Calculated properties

Task: estimate the r2SCAN+rVV10 result for C2H4N4S (P21/c).
Answer: zz component of the S electric-field-gradient tensor in its principal axis system 22.4 ×10²¹ V/m², EFG asymmetry parameter η at the S site 0.88, magnitude of the S quadrupole coupling constant 37.6 MHz and highest ν_NQR(S) 21.1 MHz

Q: What does r²SCAN give for Sm3Co3Ga (No. 63) (remark: 4f moments left out)?
A: The volume scaling exponent of the magnetic moment is 1.52 and the hydrostatic bulk modulus is 73.1 GPa.

Q: What does r2SCAN+U give for high-pressure vanadyl pyrophosphate?
A: The VB1–VB2 splitting in the spin channel of the VBM is 0.00 eV.

Task: estimate the r²SCAN result for TaVGaC (No. 164).
Answer: closest V–C contact distance 2.04 Å, closest Ta–C contact distance 2.16 Å and closest V–Ga contact distance 2.69 Å